TaAlSn in Imma was studied in r2SCAN-L (remark: doubtful: the cell and its end members may not have kept one structure), where its TaSn<sub>2</sub>–TaAl<sub>2</sub> mixing energy (I4/mcm endmembers as reference) equals 43.58 meV per atom. CoPt<sub>8</sub> in No. 139 (+1.5% biaxial strain in the (001) plane, other dimensions held) was studied in r²SCAN, where its lowest optical phonon frequency at Γ (imaginary shown as negative) equals 80.54 cm^-1. Within HSE06, Tl4GeBi2S in I-42m is found to have a calculated bandgap of 0.00 eV. α-SrSiO3 in C2/c (+1.6% biaxial strain in the (100) plane, other dimensions held) was studied in r²SCAN, where its lowest optical phonon frequency at Γ (imaginary shown as negative) equals 83.94 cm^-1. Ti<sub>3</sub>Mn<sub>2</sub>Fe in No. 123 (-3% biaxial strain in the (001) plane) was studied in r²SCAN (remark: doubtful), where its lowest optical phonon frequency at Γ (imaginary shown as negative) equals 79.01 cm^-1. In3NAsSb in P3m1 (-1% uniaxial strain along [1-100]) was studied in r²SCAN, where its atomic volume equals 25.7 Å^3/atom. Li<sub>2</sub>TaNbO<sub>6</sub> in No. 44 was studied in HSE06, where its calculated bandgap equals 4.10 eV. Within HSE06, Zn6SeSTe4 in I222 (-0.8% biaxial strain in the (010) plane) is found to have a lowest optical phonon frequency at Γ (imaginary shown as negative) of 50.22 cm^-1. Within HSE06, LaRu in Pm-3m is found to have an atomic volume of 22.3 Å^3/atom. Within PBEsol, CsRbSn<sub>2</sub>F<sub>6</sub> in No. 38 (remark: doubtful) is found to have a c lattice constant of 15.74 Å. Within PET-OMat-S (machine-learned potential), ZrMoC in No. 157 is found to have a ΔH<sub>f</sub> of -0.41 eV atom⁻¹. Cs<sub>2</sub>SnHgBr<sub>6</sub> in No. 148 was studied in r²SCAN (remark: doubtful; without LO-TO splitting), where its ω<sub>max</sub>(Γ) equals 145 cm^-1. TiAuZn<sub>2</sub> in No. 216 was studied in PET-MAD-S 1.6 (machine-learned potential), where its atomic volume equals 15.4 Å^3/atom. TiO<sub>2</sub>(B) (+1% uniaxial strain along [001]) was studied in HSE06+BSE, where its ground-state direct-exciton binding energy equals 0.530 eV, its excitation energy of the lowest-lying bright excitonic state equals 4.032 eV and its n<sub>BSE</sub>(589 nm) equals 2.452. In experiments on unstrained TiO2 (anatase, I41/amd), the refractive index is 2.554 (at 589 nm). In experiments on unstrained TiO2 (rutile, P42/mnm), the exciton binding energy is 6 meV, or 0.006 eV. CrFeCoSi in No. 216 was studied in r²SCAN (remark: doubtful), where its lowest optical phonon frequency at Γ (imaginary shown as negative) equals 254.9 cm^-1. Within PET-OMat-S (machine-learned potential), Mg<sub>2</sub>Ag<sub>2</sub>Ga<sub>2</sub>SeS<sub>5</sub> in No. 1 is found to have a bulk modulus B of 54 GPa. Within HSE06, CuGa<sub>3</sub>As<sub>2</sub>Se<sub>2</sub> in No. 115 (at 1.5 GPa) (remark: without LO-TO splitting) is found to have an ω<sub>max</sub>(Γ) of 288 cm^-1. Within r2SCAN+D3(BJ), Na<sub>2</sub>HfO<sub>3</sub> in No. 15 is found to have an atomic volume of 14.5 Å^3/atom. Within PET-OMAD-S (machine-learned potential), Zr<sub>2</sub>SiGeO<sub>8</sub> in No. 82 is found to have an atomic volume of 10.1 Å^3/atom. Within HSE06, MoPd<sub>4</sub> in No. 166 (+0.75% biaxial strain in the (0001) plane) is found to have a N(E) within ~0.2 eV of E<sub>F</sub> of 0.816 states/eV per atom, a strain energy per atom of 2.203 meV per atom and an average in-plane stress (tensile positive) of 2.861 GPa. Within vdW-DF-C09, Ba<sub>4</sub>O<sub>3</sub> in No. 215 is found to have an atomic volume of 30.1 Å^3/atom. Within r²SCAN, CsCl-type SrO is found to have an energy difference ΔE vs. the rock salt (B1) structure of 380.7 meV per atom. Within r²SCAN, Rb2NaLiSe2 in P-4m2 is found to have an electron band mass of 0.27 m_0. Within HSE12, Ca2CuS3 in Immm (remark: without LO-TO splitting) is found to have an ω<sub>max</sub>(Γ) of 379 cm^-1.